First-principles data

triclinic Cu3Cd6In3Sn2S14 in P1 by r²SCAN+rVV10 → volume 23.4 Å³/atom